Calculations on rhombohedral sodium yttrium selenide NaYSe$_2$ [#166] with PBEsol yield a volume of 24.9 Å³/atom. With PBEsol, we obtain for tetragonal gallium aluminum phosphide GaAl$_2$P$_3$ [#119] a computed smallest direct gap of 1.726 eV. Calculations on silver subfluoride (Ag$_2$F) [#164] (+1% uniaxial strain along [1-100]) with PBEsol yield a lattice constant a of 2.963 Å, a lattice constant c of 5.730 Å, a density of 9.011 g/cm³, a mean distance to the nearest neighbour of 2.454 Å, a shortest distance from F to its first shell of neighbours of 2.454 Å and a longest distance from F to its first shell of neighbours of 2.457 Å. As measured, unstrained Ag2F (CdI2 type (C6), P-3m1) has a = 3.01, c = 5.72 Å. As measured, unstrained Ag2F (P-3m1) has a density of 8.57 g/cm³. Calculations on zinc(II) selenide (+2% uniaxial strain along [111]) with HSE06@PBE yield a computed smallest direct gap of 2.275 eV. When unstrained ZnSe (F-43m) is measured, the band gap is 2.58 eV (298 K).